DFT results

We ran PBEsol on the (100) surface plane of Pd2Co2Fe in No. 12 (10.9-Å-thick slab) and found that its surface energy γ is 2.34 J/m^2.
We ran MACE-MPA-0 (machine-learned potential) on the (11-20) surface plane of ZnNiSe2 in No. 166 (5.4-Å-thick slab) and found that its surface energy γ is 0.56 J/m^2.
We ran MACE-MPA-0 (machine-learned potential) on the (100) surface plane of NbSiAs in No. 129 (10.4-Å-thick slab) and found that its surface energy γ is 1.87 J/m^2.
We ran MACE-MPA-0 (machine-learned potential) on the (10-10) surface of HfZrC2 in R-3m (5.7 Å film) and found that its surface energy γ is 3.49 J/m^2.
We ran MACE-MPA-0 (machine-learned potential) on the (100) surface plane of stishovite (SiO2) (10.5-Å-thick slab) and found that its surface energy γ is 0.96 J/m^2. Experiment gives SiO2 (amorphous) a mean surface energy of 0.259 J/m² (296 K, surface in air, HF solution calorimetry).
When the (100) surface plane of ordered Ge0.5Si0.5O2 in No. 65 (12.1-Å-thick slab) is calculated with PBE (remark: doubtful: it includes the strain energy of another functional's geometry), the surface energy γ is 0.98 J/m^2.
When the (110) surface of CrB4 in Immm (4.9 Å film) is calculated with PBEsol, the surface energy γ is 2.74 J/m^2.
When the (001) surface of MgO in Pm-3n (9.4 Å film) is calculated with r2SCAN (remark: doubtful: it includes the strain energy of another functional's geometry), the surface energy γ is 2.40 J/m^2. In experiments on MgO (Fm-3m), the surface energy is 1.2 J/m² ((001) face, extrapolated to 0 K, cleavage or contact angle).